DFT results

Calculations on aniline adsorbed on hydroxylated α-Al2O3(1-102), with 4.1 terminal OH and 4.1 bridging OH per nm² (undissociated, 0.82 molecules/nm²) with RPBE-D3//r2SCAN+rVV10 (remark: not checked against measurements) yield an adsorption energy (negative if bound) of -1.87 eV. With PBEsol, we obtain for silicon-doped wurtzite Zn₀.₆₇Mg₀.₃₃O (2.08% of the cation sites) with 2.08% compensating cation vacancies (cell and ions relaxed to zero stress, single Zn₃₀Mg₁₆SiO₄₈ SQS cell) (remark: the same calculation in r2SCAN+rVV10 missed its lab check) an in-plane optical dielectric constant (perpendicular to c) of 4.04 and a high-frequency dielectric constant parallel to the c axis of 4.13. With optB88-vdW//rev-vdW-DF2, we obtain for an adlayer of CO on Al/Cu-terminated η2-CuAl(001) (axes b < c < a) (1.23 nm² cell) (remark: not checked against measurements) an average adsorption energy per adsorbate at a coverage of 0.8 nm⁻² (negative if bound) of -0.80 eV, an average adsorption energy per adsorbate at a coverage of 4.1 nm⁻² (negative if bound) of -0.73 eV, an average adsorption energy per adsorbate at a coverage of 5.7 nm⁻² (negative if bound) of -0.71 eV, an average adsorption energy per adsorbate at a coverage of 8.1 nm⁻² (negative if bound) of -0.72 eV, an average adsorption energy per adsorbate at a coverage of 9.7 nm⁻² (negative if bound) of -0.74 eV and an average adsorption energy per adsorbate at a coverage of 12.2 nm⁻² (negative if bound) of -0.63 eV. With HSE06, we obtain for an As dopant on a Se site (As_{Se}) in zinc-blende ZnSe (space group No. 216) (net magnetization 0 μB (q = +1), 1 μB (q = 0)) (remark: from an extrapolated curve; such values missed their lab check) a ΔE_rel at q = +1, initial geometry q = 0 of 0.47 eV. Calculations on substitutional Al on the In site at the In-core 90° Shockley partial in InP (indium phosphide) (space group No. 216) (Burgers vector 1/6⟨112⟩, line along ⟨110⟩, glide plane (111), core structure: glide set, with the double-period reconstruction, one defect per 16.7 Å of line) with dielectric-dependent r2SCAN hybrid on r2SCAN geometries (remark: the same calculation in r2SCAN missed its lab check in Si) yield a dislocation binding energy of the defect with charge 0, positive if attractive of 0.17 eV. With r2SCAN+rVV10 on r2SCAN geometries, we obtain for cleavage on the (001) plane of TiO2 (space group P42/mnm) (rutile-type structure, cut between atomic planes 1.48 Å apart, with Ti and O outermost on both sides) (remark: not checked against measurements; may depend on the slab's thickness) an ideal work of separation to form two surfaces relaxed with (1×1) periodicity of 3.68 J m⁻². Calculations on O_i point defect near the interface of a-Al₂O₃ on a-SiO₂ (site in a-Al₂O₃ at 5.5 Å from interface no. 2, bound to 1 O in the +2 state and to 2 Al in the -2 state) with TASK (remark: one site in one model; includes a wider rearrangement of the stack; the defect moves or rebonds away from this site; not converged with the cell's size; its depth differs with its charge; the same calculation in HSE06 missed its lab check) yield a (0/-2) charge transition level above the a-Al₂O₃ VBM of 1.38 eV. Calculations on an O atom (bonded to 3 In; 2.75 Å from the defect) at an O vacancy (charge +2; the missing O was bonded to 3 In; nearest metals In at 2.3 Å, In at 2.4 Å, In at 2.8 Å, In at 3.6 Å and In at 3.6 Å) in In-Ga-Zn oxide (amorphous, 4:1:1 metal atomic ratio) with LAK on r2SCAN geometries (remark: such values missed their lab check; a learned potential made the glass; includes a lasting rearrangement of the glass) yield a ¹⁷O C_Q of 4.22 MHz.